Calculated properties

According to DFT (r2SCAN), an O vacancy with added 2 H near the interface of amorphous HfO2 on amorphous SiO2 (model 2) (1.0 Å into the a-HfO2 from interface 1) (remark: one site in one model; a lower structure may be missing; not checked against measurements) has a binding energy relative to 2 separated H interstitials 5.0 Å deep in amorphous HfO2 (positive for binding), with the Fermi level at the a-HfO2 midgap of 0.11 eV.